potassium ferrite (P3121, trigonal); r2SCAN+U; magnetic moment 0.00 μB per atom
Pb2AlF4 (I4/mmm, tetragonal); r2SCAN; magnetic moment 0.00 μB per atom
Al2V3Mo7O18 (P1, triclinic); HSE06; magnetic moment 0.03 μB per atom
NiVN (P3m1, trigonal); r2SCAN; magnetic moment 0.20 μB per atom
Al3O4F (R-3, rhombohedral); r2SCAN+rVV10; magnetic moment 0.00 μB per atom
C3H7O3Br (P1, triclinic); r2SCAN+rVV10; magnetic moment 0.00 μB per atom
CuScZrSe4 (Imma); PBE; magnetic moment 0.00 μB per atom
CsBiS2 (P21/m, monoclinic); r2SCAN+rVV10; magnetic moment 0.00 μB per atom
CsSiF5 (Imm2, orthorhombic); HSE06; magnetic moment 0.00 μB per atom
Li2BaSnS4 (I-42m, tetragonal); r2SCAN; magnetic moment 0.00 μB per atom
Mn2BeAs2 (P42/nmc, tetragonal); r2SCAN+rVV10; magnetic moment 0.00 μB per atom
Ca3Mn4Sc2O11 (Cm, monoclinic); r2SCAN+U (remark: the magnetic order is undecided); magnetic moment 0.10 μB per atom
KRu2As2 (I4/mmm); r2SCAN+rVV10; magnetic moment 0.00 μB per atom
Cr3Se4 (C2/m, monoclinic); PBE; magnetic moment 0.00 μB per atom
WRu3Ga2 (C2/m, monoclinic); r2SCAN; magnetic moment 0.00 μB per atom
Cs3CdH5 (I4/mcm); r2SCAN; magnetic moment 0.00 μB per atom